{"formula": "aqueous-phase reaction of HF2⁻ and NH4⁺ with the silicon cluster model SiH2(SiH3)-SiH3 that breaks the Si–Si bond", "case": "3 extra waters included explicitly, relative to the preassociated etchant at 1 M, direct path without adduct, other than the lowest found", "xc": "DLPNO-CCSD(T)/CBS//B3LYP-D4 plus ωB97M-V/SMD solvation", "remark": "this method missed its lab check", "Gibbs energy barrier at 25 °C (largest rise from the reactants or any minimum reached first) [kJ/mol]": 117.0}
{"formula": "cleavage of the In–Sb bond by HBr in water for the In(OH)2(H2O)-SbH2 cluster model of InSb", "case": "3 additional explicit water molecules, 1 M preassociated etchant, direct pathway without adduct formation", "xc": "ωB97M-V/SMD//B3LYP-D4", "remark": "this method missed its lab check; a lower path may exist; the metal has fewer neighbors than in many solids, so may react far more easily than its film; the metal may hold too few waters; ωB97M-V's barriers on metals are below measured ones", "Gibbs energy barrier at 25 °C (largest rise from the reactants or any minimum reached first, even off the path) [kJ/mol]": 145.9, "log10 of the Eyring rate per bond in s⁻¹ (25 °C, 1 mol/L of preassociated etchant)": -12.8}
{"formula": "aqueous-phase Si–O bond scission by F⁻ in the SiF3-OGe(OH)3 model cluster for the oxide of SiGe", "case": "microsolvated by 3 extra waters, 1 mol/L etchant, associative route", "xc": "PBE0-D3(BJ)/SMD//B3LYP-D4", "remark": "this method missed its lab check", "Gibbs energy barrier at 25 °C (largest rise from the reactants or any minimum reached first) [kJ/mol]": 40.4, "log10 of the Eyring rate per bond in s⁻¹ (25 °C, 1 mol/L of etchant)": 5.7}
{"formula": "Si-N bond scission by aqueous NH3 in Si(NH2)3-N(SiH3)2 (a model cluster for Si3N4)", "case": "3 extra explicit H2O, [etchant] = 1 M, associative alternative to the lowest pathway found", "xc": "LC-ωPBE-D3(BJ)/SMD//B3LYP-D4", "remark": "this method missed its lab check; ωB97M-V's Si-N barriers are far below those from measured etch rates", "Gibbs energy barrier at 25 °C (largest rise from the reactants or any minimum reached first) [kJ/mol]": 128.5}
{"formula": "aqueous-phase hydrolysis of the Ga-P linkage by water in the Ga(OH)2(H2O)-PH2 cluster representing GaP", "case": "microsolvated by 6 additional waters, hydrolysis in pure water", "xc": "LC-ωPBE-D3(BJ)/SMD//B3LYP-D4", "remark": "this method missed its lab check; the metal has fewer neighbors than in many solids, so may react far more easily than its film; the metal may hold too few waters; ωB97M-V's barriers on metals are below measured ones", "Gibbs energy barrier at 25 °C (largest rise from the reactants or any minimum reached first) [kJ/mol]": 51.2, "log10 of the Eyring rate per bond in s⁻¹ (25 °C, in pure water)": 3.8}
{"formula": "Si(OH)3-OSiH3 + OH⁻ + N(CH3)4⁺ reaction (aqueous, Si-O cleavage, SiO2 cluster model)", "case": "1 M pre-complexed etchant, +3 explicit H2O, associative route", "xc": "ωB97M-V/C-PCM//B3LYP-D4", "remark": "this method missed its lab check", "Gibbs energy barrier at 25 °C (largest rise from the reactants or any minimum reached first) [kJ/mol]": 50.9, "log10 of the Eyring rate per bond in s⁻¹ (25 °C, 1 mol/L of preassociated etchant)": 3.9}
{"formula": "Ge-H oxidation of GeF3-H by HO2⁻(aq)", "case": "1 M etchant, 3 extra explicit solvent waters, competing path to the lowest found, oxidation in multiple steps", "xc": "r2SCAN-D4/SMD//B3LYP-D4", "remark": "this method missed its lab check; rough, as a constrained structure stands in for a saddle; ωB97M-V's barriers for Ge and SiGe are far above those from measured etch rates", "Gibbs energy barrier at 25 °C (largest rise from the reactants or any minimum reached first) [kJ/mol]": 79.9}
{"formula": "Si-N bond breaking by acid hydrolysis (H3O⁺ in water, Si3N4 cluster model Si(NH2)2F-NHSiH3)", "case": "2 extra explicit H2O, [etchant] = 1 M, associative alternative to the lowest pathway found", "xc": "ωB97M-V/C-PCM//B3LYP-D4", "remark": "this method missed its lab check; rough, as a constrained structure stands in for a saddle; ωB97M-V's Si-N barriers are far below those from measured etch rates", "Gibbs energy barrier at 25 °C (largest rise from the reactants or any minimum reached first) [kJ/mol]": 69.1}
{"formula": "the aqueous cleavage of the Ge-Si bond of GeH2(OH)-SiH3 (a cluster model of SiGe) by F⁻", "case": "3 further explicit waters, etchant at 1 mol/L, an alternative to the lowest path found, direct path with no adduct", "xc": "ωB97M-V/C-PCM//B3LYP-D4", "remark": "this method missed its lab check; rough, as a constrained structure stands in for a saddle; ωB97M-V's barriers for Ge and SiGe are far above those from measured etch rates", "Gibbs energy barrier at 25 °C (largest rise from the reactants or any minimum reached first) [kJ/mol]": 130.4}
{"formula": "the aqueous oxidation of the Ge-Si bond of Ge(SiH3)(OH)2-SiH3 (a cluster model of SiGe) by H2O2 with HF", "case": "3 further explicit waters, etchant at 1 mol/L, its parts already together, multistep oxidation", "xc": "LC-ωPBE-D3(BJ)/SMD//B3LYP-D4", "remark": "this method missed its lab check; ωB97M-V's barriers for Ge and SiGe are far above those from measured etch rates", "Gibbs energy barrier at 25 °C (largest rise from the reactants or any minimum reached first) [kJ/mol]": 96.3, "log10 of the Eyring rate per bond in s⁻¹ (25 °C, 1 mol/L of preassociated etchant)": -4.1}
{"formula": "rupture of the Si–N bond of SiH3–NHSiH3 (a model compound for polysilazane or hydrogen-rich nitride) by the combined action of HF and H3O⁺ in aqueous media", "case": "1 M pre-complexed etchant, +3 explicit H2O, associative route", "xc": "r2SCAN-D4/SMD//B3LYP-D4", "remark": "this method missed its lab check; ωB97M-V's Si-N barriers are far below those from measured etch rates", "Gibbs energy barrier at 25 °C (largest rise from the reactants or any minimum reached first) [kJ/mol]": 33.0, "log10 of the Eyring rate per bond in s⁻¹ (25 °C, 1 mol/L of preassociated etchant)": 7.0}
{"formula": "Si-N bond scission by aqueous H2SO4 in Si(NH2)2(OH)-NHSiH3 (a model cluster for Si3N4)", "case": "1 M pre-complexed etchant, +3 explicit H2O, associative route", "xc": "ωB97M-V/SMD//B3LYP-D4", "remark": "this method missed its lab check; probably overstates the barrier, as another protonated group would leave first; ωB97M-V's Si-N barriers are far below those from measured etch rates", "Gibbs energy barrier at 25 °C (largest rise from the reactants or any minimum reached first) [kJ/mol]": 38.2, "log10 of the Eyring rate per bond in s⁻¹ (25 °C, 1 mol/L of preassociated etchant)": 6.1}